First-principles data

According to DFT-PBEsol, copper chromium disulfide (space group R3m, no. 160) (biaxial ε_∥ = +1%, (0001) plane) (remark: without LO-TO splitting) has a highest phonon wavenumber at q = 0 (without LO–TO splitting) of 401 cm⁻¹.